MgAl$_{2}$Se$_{4}$ (Ima2) (ordered C2 structure) was studied in HSE06 hybrid DFT, where its energy relative to the P-42m order equals 32.08 meV/atom.